{"formula": "Y6Se5S", "sg": "C2/m", "xc": "DFT-r2SCAN", "hyperbolic spectral bandwidth Δ(ħω) [eV]": 0.00, "average imaginary part of the interband relative permittivity (800–2500 nm)": 45}
{"formula": "GaCuPdMg3Y3", "sg": "P-6", "xc": "DFT-r2SCAN", "hyperbolic spectral bandwidth Δ(ħω) [eV]": 0.00, "average imaginary part of the interband relative permittivity (800–2500 nm)": 36}